Calculations on a neutral O vacancy (site 1 of 3) in ordered Hf0.75Zr0.25O2 (C2/m, No. 12) (36-atom cell) with HSE yield a mean outward shift of the defect site's first shell of neighbours of -0.011 Å and a largest shift of a host atom of 0.057 Å.